{"compound": "CaCu2Ge2", "space_group": "#139", "system": "J ∥ [1-10] on (111), single crystal, Fuchs-Sondheimer-type diffuse surfaces with p = 0", "method": "r2SCAN + a Boltzmann size-effect model", "remark": "not checked against measurements; its bulk resistivity comes from a calculation that missed its lab check", "film resistivity ρ at t = 5 nm, T = 295 K [micro-ohm cm]": 25.3, "film resistivity ρ at t = 10 nm, T = 295 K [micro-ohm cm]": 18.6, "film resistivity ρ at t = 20 nm, T = 295 K [micro-ohm cm]": 15.1}
{"compound": "B2 RuGa", "space_group": "Pm-3m", "system": "averaged over orientations, single crystal with fully diffuse surfaces", "method": "RPBE + a Boltzmann size-effect model", "remark": "not checked against measurements; its bulk resistivity comes from a calculation that missed its lab check", "film resistivity ρ at t = 5 nm, T = 295 K [micro-ohm cm]": 19.2, "film resistivity ρ at t = 10 nm, T = 295 K [micro-ohm cm]": 16.1, "film resistivity ρ at t = 20 nm, T = 295 K [micro-ohm cm]": 14.5, "film resistivity ρ at t = 50 nm, T = 295 K [micro-ohm cm]": 13.7}
{"compound": "ScGe", "space_group": "#63", "system": "J ∥ [100] on (011), single crystal, Fuchs-Sondheimer-type diffuse surfaces with p = 0", "method": "r2SCAN + a Boltzmann size-effect model", "remark": "not checked against measurements; its bulk resistivity comes from a calculation that missed its lab check", "film resistivity ρ at t = 5 nm, T = 295 K [micro-ohm cm]": 156, "film resistivity ρ at t = 10 nm, T = 295 K [micro-ohm cm]": 107, "film resistivity ρ at t = 20 nm, T = 295 K [micro-ohm cm]": 83.6}
{"compound": "CuAuSn", "space_group": "#139", "system": "(001) surface orientation, in-plane transport direction orthogonal to [100], no grain boundaries, purely diffuse surface scattering", "method": "r2SCAN + a Boltzmann size-effect model", "remark": "not checked against measurements; its bulk resistivity comes from a calculation that missed its lab check", "film resistivity ρ at t = 5 nm, T = 295 K [micro-ohm cm]": 15.2, "film resistivity ρ at t = 10 nm, T = 295 K [micro-ohm cm]": 12.1, "film resistivity ρ at t = 20 nm, T = 295 K [micro-ohm cm]": 10.5}
{"compound": "MgNiGe", "space_group": "#62", "system": "(111) surface orientation, in-plane transport direction orthogonal to [1-10], no grain boundaries, purely diffuse surface scattering", "method": "r2SCAN + a Boltzmann size-effect model", "remark": "not checked against measurements; its bulk resistivity comes from a calculation that missed its lab check", "film resistivity ρ at t = 5 nm, T = 295 K [micro-ohm cm]": 35.7, "film resistivity ρ at t = 10 nm, T = 295 K [micro-ohm cm]": 26.6, "film resistivity ρ at t = 20 nm, T = 295 K [micro-ohm cm]": 21.7}
{"compound": "YMgCu4", "space_group": "#216", "system": "single-crystalline, specularity parameter p = 0, average over crystal orientations", "method": "r2SCAN + spin-orbit coupling + a Boltzmann size-effect model", "remark": "not checked against measurements; its bulk resistivity comes from a calculation that missed its lab check", "film resistivity ρ at t = 5 nm, T = 295 K [micro-ohm cm]": 26.4, "film resistivity ρ at t = 10 nm, T = 295 K [micro-ohm cm]": 19.9, "film resistivity ρ at t = 20 nm, T = 295 K [micro-ohm cm]": 16.5, "film resistivity ρ at t = 50 nm, T = 295 K [micro-ohm cm]": 14.5}
{"compound": "SrCu2Ga", "space_group": "R-3m", "system": "(0001) top surface, current in that plane and perpendicular to [11-20], single crystal with fully diffuse surfaces", "method": "r2SCAN + a Boltzmann size-effect model", "remark": "not checked against measurements; its bulk resistivity comes from a calculation that missed its lab check", "film resistivity ρ at t = 5 nm, T = 295 K [micro-ohm cm]": 12.2, "film resistivity ρ at t = 10 nm, T = 295 K [micro-ohm cm]": 11.1, "film resistivity ρ at t = 20 nm, T = 295 K [micro-ohm cm]": 10.6}
{"compound": "Ni3Sn-type MoRh3", "system": "J ∥ [-12-10] on (10-11), single crystal, Fuchs-Sondheimer-type diffuse surfaces with p = 0", "method": "r2SCAN + a Boltzmann size-effect model", "remark": "not checked against measurements; its bulk resistivity comes from a calculation that missed its lab check", "film resistivity ρ at t = 5 nm, T = 295 K [micro-ohm cm]": 30.2, "film resistivity ρ at t = 10 nm, T = 295 K [micro-ohm cm]": 25.0, "film resistivity ρ at t = 20 nm, T = 295 K [micro-ohm cm]": 22.3}
{"compound": "face-centered cubic Ag", "system": "J ∥ [110] on (001), single crystal, Fuchs-Sondheimer-type diffuse surfaces with p = 0", "method": "r2SCAN + a Boltzmann size-effect model", "film resistivity ρ at t = 5 nm, T = 295 K [micro-ohm cm]": 6.68, "film resistivity ρ at t = 10 nm, T = 295 K [micro-ohm cm]": 4.60, "film resistivity ρ at t = 20 nm, T = 295 K [micro-ohm cm]": 3.36}
{"compound": "Pd2B", "space_group": "#58", "system": "single-crystalline, specularity parameter p = 0, average over crystal orientations", "method": "PBEsol + a Boltzmann size-effect model", "remark": "not checked against measurements; its bulk resistivity comes from a calculation that missed its lab check", "film resistivity ρ at t = 5 nm, T = 295 K [micro-ohm cm]": 28.1, "film resistivity ρ at t = 10 nm, T = 295 K [micro-ohm cm]": 20.8, "film resistivity ρ at t = 20 nm, T = 295 K [micro-ohm cm]": 16.9, "film resistivity ρ at t = 50 nm, T = 295 K [micro-ohm cm]": 14.6}
{"compound": "Cu3Au-type PdCu3", "system": "single-crystalline, specularity parameter p = 0, average over crystal orientations", "method": "r2SCAN + spin-orbit coupling + a Boltzmann size-effect model", "remark": "not checked against measurements; its bulk resistivity comes from a calculation that missed its lab check", "film resistivity ρ at t = 5 nm, T = 295 K [micro-ohm cm]": 10.1, "film resistivity ρ at t = 10 nm, T = 295 K [micro-ohm cm]": 6.77, "film resistivity ρ at t = 20 nm, T = 295 K [micro-ohm cm]": 4.88, "film resistivity ρ at t = 50 nm, T = 295 K [micro-ohm cm]": 3.62}
{"compound": "FeB-type HfSi", "space_group": "Pnma", "system": "(011) top surface, current in that plane and perpendicular to [01-1], single crystal with fully diffuse surfaces", "method": "r2SCAN + a Boltzmann size-effect model", "remark": "not checked against measurements; its bulk resistivity comes from a calculation that missed its lab check", "film resistivity ρ at t = 5 nm, T = 295 K [micro-ohm cm]": 50.5, "film resistivity ρ at t = 10 nm, T = 295 K [micro-ohm cm]": 35.3, "film resistivity ρ at t = 20 nm, T = 295 K [micro-ohm cm]": 26.8}
{"compound": "BaAg5", "space_group": "#191", "system": "J ∥ [-12-10] on (10-11), single crystal, Fuchs-Sondheimer-type diffuse surfaces with p = 0", "method": "r2SCAN + a Boltzmann size-effect model", "remark": "not checked against measurements; its bulk resistivity comes from a calculation that missed its lab check", "film resistivity ρ at t = 5 nm, T = 295 K [micro-ohm cm]": 62.4, "film resistivity ρ at t = 10 nm, T = 295 K [micro-ohm cm]": 50.3, "film resistivity ρ at t = 20 nm, T = 295 K [micro-ohm cm]": 43.8}
{"compound": "Ti3AlC2 MAX phase", "system": "(10-10) surface orientation, in-plane transport direction orthogonal to [-12-10], no grain boundaries, purely diffuse surface scattering", "method": "r2SCAN + a Boltzmann size-effect model", "remark": "not checked against measurements; its bulk resistivity comes from a calculation that missed its lab check", "film resistivity ρ at t = 5 nm, T = 295 K [micro-ohm cm]": 146, "film resistivity ρ at t = 10 nm, T = 295 K [micro-ohm cm]": 107, "film resistivity ρ at t = 20 nm, T = 295 K [micro-ohm cm]": 86.2}
{"compound": "rutile IrO2", "system": "J ∥ [10-1] on (111), single crystal, Fuchs-Sondheimer-type diffuse surfaces with p = 0", "method": "r2SCAN + a Boltzmann size-effect model", "remark": "not checked against measurements; its bulk resistivity comes from a calculation that missed its lab check", "film resistivity ρ at t = 5 nm, T = 295 K [micro-ohm cm]": 21.1, "film resistivity ρ at t = 10 nm, T = 295 K [micro-ohm cm]": 15.2, "film resistivity ρ at t = 20 nm, T = 295 K [micro-ohm cm]": 12.0}
{"compound": "CrB-type MoB", "system": "J ∥ [10-1] on (111), single crystal, Fuchs-Sondheimer-type diffuse surfaces with p = 0", "method": "r2SCAN + a Boltzmann size-effect model", "remark": "not checked against measurements; its bulk resistivity comes from a calculation that missed its lab check", "film resistivity ρ at t = 5 nm, T = 295 K [micro-ohm cm]": 19.5, "film resistivity ρ at t = 10 nm, T = 295 K [micro-ohm cm]": 16.3, "film resistivity ρ at t = 20 nm, T = 295 K [micro-ohm cm]": 14.7}